Calculations on the point defect V_Ta^× in NbTaTiC3 [P3m1, no. 156] (supercell of 24 atoms) with DFT-r2SCAN yield a density of states N(E) averaged over approximately E_F ± 0.4 eV of 0.254 states/eV per atom.

With PW91, we obtain for In2AuCu2Ag3 [Pmm2, no. 25] a density of states N(E) averaged over approximately E_F ± 0.4 eV of 0.284 states/eV per atom.